Ti2IrCo (R-3m), Au substituting for Co, 1 in 8; GGA-PBEsol; density of states within about 0.4 eV of the Fermi energy 0.914 states/eV per atom; spin polarization around the Fermi energy 1.55 %; total spin moment ms of the cell 0.921 μB; max. atomic spin moment ms 1.218 μB
Mo2SSe3, two-dimensional (2D) nanosheet; GGA-PBEsol (remark: doubtful); E_vac − E_CBM 4.05 eV
chalcopyrite CuGaS2 (I-42d), Pd substituting for Cu, 1 in 8; DD-PBE0; total spin moment ms of the cell 1 μB; max. atomic spin moment ms 0.458 μB
Ba2AgIn2 (No. 12), Mg_{In} defect (3-fold site), substitution level 1/12; rev-vdW-DF2; density of states within about 0.4 eV of the Fermi energy 0.604 states/eV per atom
Ga7P6As (No. 160), Ge_{Ga} defect (site 6 of 7), substitution level 1/21; vdW-DF-C09 (remark: doubtful); total spin moment ms of the cell 0.245 μB; max. atomic spin moment ms 0.041 μB
Mn2Pd4SnSb (No. 166), Cr_{Mn} defect, substitution level 1/8; r²SCAN+rVV10; substitution energy E_sub 0.69 eV
GaAl5P6 (R3), neutral Al vacancy (site 2 of 3), 48-atom cell; mBJ; total spin moment ms of the cell 3 μB; max. atomic spin moment ms 0.315 μB
TiNbSi (P-62m), (10-10) surface, 5.9 Å film; r²SCAN; γ_surf 2.67 J/m²
MgScIrNi (No. 216), Fe_{Ir} defect, substitution level 1/8; r²SCAN; density of states within about 0.4 eV of the Fermi energy 0.441 states/eV per atom
CuSe (Cmcm), P substituting for Se (4-fold site), 1 in 18; LDA; density of states within about 0.4 eV of the Fermi energy 0.425 states/eV per atom
Os2B3 (No. 194), (10-10) face, t_film = 7.6 Å; LDA (remark: doubtful: it includes the strain energy of another functional's geometry); γ_surf 2.99 J/m²
In2Ga3P2Sb3 (No. 8); HSE06; theoretical bandgap 0.58 eV
PdAu2Sn2Sb2 (C2/m), (110) surface, 11.9 Å film; HSE06; density of states within about 0.2 eV of the Fermi energy 0.295 states/eV per atom
Ca3TaN3 (No. 63), (001) face, t_film = 5.1 Å; GGA-PBEsol; ionization potential 3.22 eV
RhPt2Al3 (No. 123); GGA-PBEsol; second-order elastic constant C33 218.5 GPa; second-order elastic constant C44 92.29 GPa; Poisson's ratio (Voigt–Reuss–Hill average) 0.397; longitudinal sound speed in the polycrystalline material 4.827 km s⁻¹; S-wave velocity of the polycrystalline material 1.995 km s⁻¹; Debye temperature (elastic) 279.3 K
ZrNi3Zn2 (No. 164), (10-10) face, t_film = 3.6 Å; r²SCAN; workfunction 3.45 eV
ZrCoPt2, (100) film, about 8 Å thick ({110} on the underlying tetragonal axes), with Ni for the outermost Co; GGA-PBEsol; average distance from each atom to its closest neighbor 2.663 Å; vertical height h between the lowest and highest atoms 5.786 Å; nearest-neighbour distance from a substitution site to the rest of the slab 2.706 Å
Nb5Ru (No. 123), (110) face, t_film = 9.1 Å; HSE06; density of states within about 0.2 eV of the Fermi energy 0.876 states/eV per atom
Ni (Fm-3m), (111) surface, 8.0 Å film; GGA-PBEsol; workfunction 5.22 eV; vs lab value: work function = 5.2 eV ((111) face)
MoRuRhCo (No. 6); r²SCAN; a-axis lattice constant 5.329 Å; unit-cell edge length b 4.238 Å; unit-cell edge length c 5.361 Å
AgBi2Se3Cl (P21/m), (010) surface, 6.1 Å film; HSE06; theoretical minimum direct band gap 1.934 eV
Ta2WN3 (No. 187), (11-20) face, t_film = 8.7 Å; LDA (remark: doubtful: it includes the strain energy of another functional's geometry); γ_surf 3.06 J/m²
MgHgTe2 (No. 31); r²SCAN; shear modulus (VRH average) 13.59 GPa; Young's modulus (Voigt–Reuss–Hill average) 36.50 GPa; Poisson's ratio (Voigt–Reuss–Hill average) 0.343; longitudinal sound speed in the polycrystalline material 3.141 km s⁻¹; S-wave velocity of the polycrystalline material 1.537 km s⁻¹; Debye temperature (elastic) 157.7 K
BaBePH (P3m1), (11-20) surface, 13.9 Å film; HISS; E_vac − E_CBM 1.86 eV
Ta5W2 (R-3m), neutral W vacancy, 28-atom cell; r²SCAN+SOC; density of states within about 0.4 eV of the Fermi energy 0.941 states/eV per atom
Ga2Ge2O7 (P21/c), (010) surface, 14.6 Å film; GGA-PBEsol; ionization potential 7.72 eV
Nb6Mn5Ru (No. 71), v_{Nb}⁰ defect (next to 6 Mn, 6 Nb and 2 Ru), 24 atoms per supercell, pure elements as reference; HSE06 (remark: doubtful: it includes the strain energy of another functional's geometry); formation energy 4.17 eV
CdAlSbSe (R3m), Sn substituting for Sb, 1 in 16; PET-OMat-S (machine-learned potential); substitution energy E_sub 0.92 eV
La2PdSi3 (Fmmm), Ba substituting for La (next to 4 Pd and 8 Si), 1 in 8; r²SCAN+SOC; density of states within about 0.4 eV of the Fermi energy 0.424 states/eV per atom
InAl9Sb10 (P1), neutral Sb vacancy (site 3 of 10), 40-atom cell, from the pure elements; HSE06 (remark: doubtful: it includes the strain energy of another functional's geometry); formation energy 3.78 eV
MnRuIrGe (No. 216); r²SCAN+rVV10; heat of formation -0.38 eV/atom
CaLaPd4Ge2 (P-6m2), Sn substituting for Ge, 1 in 8; SG4; density of states within about 0.4 eV of the Fermi energy 0.579 states/eV per atom